Computed values

| compound | symmetry | system | method | remark | electron affinity [eV] |
|---|---|---|---|---|---|
| trirutile WNbLiO6(100) slab | - | t_film = 9.4 Å | PBEsol | - | 4.69 |
| KCaBr3 | R-3 | (10-11) surface, 12.5 Å film | MS2 | - | 1.64 |
| Al2CuSe3I(010) slab | Cm, #8 | t_film = 7.8 Å | PBEsol | - | 4.32 |
| SnTiS2Se2(110) slab | Imm2, #44 | t_film = 10.2 Å | optB88-vdW | - | 5.44 |
| AlAuS2(110) slab | P2/c, #13 | t_film = 15.7 Å | r²SCAN | - | 5.08 |
| hexagonal K3Bi | P63/mmc | (0001) surface, 10.9 Å film | PBEsol | - | 2.11 |
| HfSeH2 | R-3m, #166 | 2D sheet, 1-layer slab | rVV10 | - | 4.74 |
| Zr2SSe3 | Pmn21, #31 | 2D sheet, 4-layer | r²SCAN+rVV10 | doubtful | 5.21 |
| barium zinc oxide (BaZnO2) | Pna21, #33 | (010) facet, t_film = 11.0 Å | r²SCAN | - | 1.22 |
| VCa3N3(001) slab | Cmcm, #63 | t_film = 10.0 Å | r²SCAN+D3(BJ) | - | 2.29 |
| RhAsTe | - | (001)-oriented slab, roughly 12 Å in thickness, outermost As sites occupied by P | PBEsol | - | 4.76 |
| YHOSe(010) slab | P21/m, #11 | t_film = 11.8 Å | r²SCAN+D3(BJ) | - | 2.28 |
| CoLaC2(010) slab | Cc, #9 | t_film = 10.8 Å | r²SCAN | - | 2.76 |
| K2NiF4-type VSr2O4(100) slab | - | t_film = 7.6 Å | HSE12s | doubtful | 2.26 |
| Zn5S3Se2(100) slab | Imm2, #44 | t_film = 3.9 Å | PBEsol | - | 3.29 |
| GaBiO3(010) slab | Pmc21, #26 | t_film = 5.9 Å | LDA | - | 4.10 |
| Ga4BP4Sb | - | (11-20)-oriented slab, ≈8-Å-thick layer with the outermost P substituted by As, indices in the ordered crystal's lattice basis | MS-PBEl | - | 4.13 |
| VNICl3 | - | 2D sheet | HISS | - | 4.73 |
| Hg3S2Se | Cc | (010) surface, 6.3 Å film | HSE06 | - | 4.36 |
| TiHfS2Se2 | Pm, #6 | 2D sheet, 2-layer | r²SCAN | - | 5.62 |
| ZnHgMgTe3(010) slab | Cm, #8 | t_film = 4.5 Å | HSE06 | - | 3.11 |
| V3SrO8(100) slab | C2/m, #12 | t_film = 8.6 Å | SOGGA | - | 4.89 |
| SnZrSe4 | P2/c, #13 | 2D sheet, 2-layer | r²SCAN+D3(BJ) | - | 5.62 |
| GaAl4As5 | I-4m2 | (100) surface, 4.0 Å film | vdW-DF3-opt2 | - | 3.86 |